Simulation summary

According to r2SCAN with HSE06's shift, amorphous 34.5SiO2·14.9Ta2O5·28.7HfO2·21.8TiO2 (remark: a learned potential made the glass) has a calculated Tauc gap of 4.554 eV and a refractive index at 633 nm of 1.957. At the r2SCAN with HSE06's shift level, a-Ga14Ge37Te49 (remark: a learned potential made the glass; this method failed a lab check: Tauc gap, between like materials) shows a calculated Tauc gap of 0.551 eV. At the r2SCAN with HSE06's shift level, amorphous Al77P23 oxide (remark: a learned potential made the glass) shows a calculated Tauc gap of 6.259 eV and a refractive index at 633 nm of 1.616. At the r2SCAN with HSE06's shift level, amorphous 52.5Al2O3·16.9B2O3·18.6SiO2·11.9CaO (remark: a learned potential made the glass) shows a calculated Tauc gap of 6.256 eV and a refractive index at 633 nm of 1.625. At the r2SCAN with HSE06's shift level, a-Al0.55Hf0.34Mg0.11O1.497N0.079 (remark: a learned potential made the glass) shows a calculated Tauc gap of 5.282 eV and a refractive index at 633 nm of 1.881. According to r2SCAN with HSE06's shift, a-Si31Te5Se64 (remark: a learned potential made the glass; this method failed a lab check: Tauc gap, between like materials) has a calculated Tauc gap of 2.361 eV. According to r2SCAN with HSE06's shift, a-Ge28Sb27Te23Se22 (remark: a learned potential made the glass; this method failed a lab check: Tauc gap, between like materials) has a calculated Tauc gap of 0.500 eV. According to r2SCAN with HSE06's shift, a-Si0.84Sr0.16O0.349N0.994 (remark: a learned potential made the glass) has a calculated Tauc gap of 4.364 eV and a refractive index at 633 nm of 1.905. According to r2SCAN with HSE06's shift, a-In10Sb25Te49Se16 (remark: a learned potential made the glass; this method failed a lab check: Tauc gap, between like materials) has a calculated Tauc gap of 0.773 eV. At the r2SCAN with HSE06's shift level, amorphous 41.8Ta2O5·32.6TiO2·25.5TeO2 (remark: a learned potential made the glass) shows a calculated Tauc gap of 4.230 eV and a refractive index at 633 nm of 2.143. According to r2SCAN with HSE06's shift, amorphous 30.1La2O3·49.6HfO2·20.3Al2O3 (remark: a learned potential made the glass) has a calculated Tauc gap of 5.554 eV and a refractive index at 633 nm of 1.977. At the r2SCAN with HSE06's shift level, a-Si25As32Te43 (remark: a learned potential made the glass; this method failed a lab check: Tauc gap, between like materials) shows a calculated Tauc gap of 0.914 eV. According to r2SCAN with HSE06's shift, a-Ge29Se71 (remark: a learned potential made the glass; this method failed a lab check: Tauc gap, between like materials) has a calculated Tauc gap of 1.691 eV. According to r2SCAN with HSE06's shift, a-LaAlON (21.9 at.% La, 20.2 at.% Al, 47.5 at.% O and 10.4 at.% N) (remark: a learned potential made the glass) has a calculated Tauc gap of 3.978 eV and a refractive index at 633 nm of 1.999. According to r2SCAN with HSE06's shift, a-Si0.53Al0.47O1.177N0.392 (remark: a learned potential made the glass) has a calculated Tauc gap of 5.614 eV and a refractive index at 633 nm of 1.701. According to r2SCAN with HSE06's shift, amorphous Hf83Pb12Si5 oxide (remark: a learned potential made the glass) has a calculated Tauc gap of 4.481 eV and a refractive index at 633 nm of 2.091. At the r2SCAN with HSE06's shift level, a-Hf0.57Al0.43O1.506N0.186 (remark: a learned potential made the glass) shows a calculated Tauc gap of 4.562 eV and a refractive index at 633 nm of 2.003. According to r2SCAN with HSE06's shift, amorphous Hf95Ta5 oxide (remark: a learned potential made the glass) has a calculated Tauc gap of 5.357 eV and a refractive index at 633 nm of 2.096. At the r2SCAN with HSE06's shift level, a-Al0.74Zr0.26O0.798N0.555 (remark: a learned potential made the glass) shows a calculated Tauc gap of 3.889 eV and a refractive index at 633 nm of 2.064. At the r2SCAN with HSE06's shift level, a-Ge24Sb38Se38 (remark: a learned potential made the glass; this method failed a lab check: Tauc gap, between like materials) shows a calculated Tauc gap of 0.602 eV. According to r2SCAN with HSE06's shift, amorphous Ge15Sb7As5Se73 (remark: a learned potential made the glass; this method failed a lab check: Tauc gap, between like materials) has a calculated Tauc gap of 1.581 eV. At the r2SCAN with HSE06's shift level, amorphous 69.3TiO2·30.7Ta2O5 (remark: a learned potential made the glass) shows a calculated Tauc gap of 4.262 eV and a refractive index at 633 nm of 2.234. According to r2SCAN with HSE06's shift, a-Ge29Si37Te34 (remark: a learned potential made the glass; this method failed a lab check: Tauc gap, between like materials) has a calculated Tauc gap of 0.598 eV. According to r2SCAN with HSE06's shift, a-Si0.6Al0.4O0.976N0.549 (remark: a learned potential made the glass) has a calculated Tauc gap of 5.419 eV and a refractive index at 633 nm of 1.750.